DFT results

scandium nickel boride (ScNi₂B₂) (C2/c, #15) by r2SCAN meta-GGA => volume 11.0 Å³/atom
BaSrCa2Ag4 (R-3m) by r2SCAN meta-GGA => volume 28.6 Å³/atom